Crystal, Symmetry, System, Functional, Remark, Result
ferroelectric orthorhombic HfO2, -, "point defect F_O, on O bonded to 3 Hf at 2.10 Å on average, magnetization 0 μB per cell at charge +1 and 1 μB per cell at charge 0", hybrid DFT (HSE06), one charge is never the lowest (negative U); from an extrapolated curve; such values missed their lab check, "lattice relaxation energy in charge state 0, starting from the relaxed structure of charge state +1 0.98 eV; dimensionless Huang–Rhys coupling constant S for the defect relaxing in charge state 0 from its charge +1 geometry 28"
beta-Si3N4, -, "point defect N_Si, μ_tot(q = -3) = 0 μB, μ_tot(q = -4) = 1 μB, q = -3 in a metastable atomic configuration", hybrid DFT (HSE06), a lower electronic state was found; one charge is never the lowest (negative U); the same atoms are lower as another defect; an unsure charge correction; from an extrapolated curve; such values missed their lab check, "lattice relaxation energy in charge state -4, starting from the relaxed structure of charge state -3 3.62 eV"
alpha-quartz SiO2, P3221, "interstitial Fe, net spin 3 μB at charge +1 and 4 μB at charge 0, in a metastable form at charge +1", HISS, such values missed their lab check, "lattice relaxation energy in charge state +1, starting from the relaxed structure of charge state 0 4.01 eV"